Simulation summary

Yb₂PbS₄ in Pnma; r²SCAN+rVV10; Bader partial charge averaged over Pb sites 1.05 e; Bader partial charge averaged over Yb sites 1.71 e; Bader partial charge averaged over S sites -1.12 e
MnCu₂Rb₂Cl₆ in C2/m; r²SCAN+U+rVV10; Bader partial charge averaged over Rb sites 0.88 e; Bader partial charge averaged over Cu sites 0.59 e; Bader partial charge averaged over Mn sites 1.45 e; Bader partial charge averaged over Cl sites -0.73 e
Co₂Se₃ in R3̄c; r²SCAN; Bader partial charge averaged over Co sites 0.58 e; Bader partial charge averaged over Se sites -0.38 e
BiAu₂Ca in Fm3̄m; r²SCAN; Bader partial charge averaged over Ca sites 1.42 e; Bader partial charge averaged over Au sites -0.84 e; Bader partial charge averaged over Bi sites 0.25 e
AgMo₂Hf₃ in P4/mmm; r²SCAN; Bader partial charge averaged over Hf sites 1.13 e; Bader partial charge averaged over Mo sites -1.15 e; Bader partial charge averaged over Ag sites -1.10 e
MnSr₂BaCl₈ in P2/m; r²SCAN+U+rVV10; Bader partial charge averaged over Ba sites 1.63 e; Bader partial charge averaged over Sr sites 1.64 e; Bader partial charge averaged over Mn sites 1.48 e; Bader partial charge averaged over Cl sites -0.80 e
Al₄Ti₂Zr₃ in C2/m; r²SCAN; Bader partial charge averaged over Zr sites 0.92 e; Bader partial charge averaged over Ti sites 0.68 e; Bader partial charge averaged over Al sites -1.03 e
Sn₂NpTl₃Te₆ in C2/m; r²SCAN+rVV10; Bader partial charge averaged over Tl sites 0.45 e; Bader partial charge averaged over Np sites 1.64 e; Bader partial charge averaged over Sn sites 0.76 e; Bader partial charge averaged over Te sites -0.75 e
PuNi₂K₂S₄ in C2/m; r²SCAN; Bader partial charge averaged over K sites 0.81 e; Bader partial charge averaged over Ni sites 0.52 e; Bader partial charge averaged over Pu sites 1.79 e; Bader partial charge averaged over S sites -1.12 e
In₂AgLa in I4/mmm; r²SCAN; Bader partial charge averaged over La sites 1.33 e; Bader partial charge averaged over Ag sites -0.65 e; Bader partial charge averaged over In sites -0.34 e
Pd₉Sc₅Si₇ in P6̄; r²SCAN; Bader partial charge averaged over Sc sites 1.62 e; Bader partial charge averaged over Pd sites -0.91 e; Bader partial charge averaged over Si sites 0.01 e
Sc4Rh2Pt3 in C2/m; r²SCAN; Bader partial charge averaged over Sc sites 1.61 e; Bader partial charge averaged over Rh sites -1.05 e; Bader partial charge averaged over Pt sites -1.44 e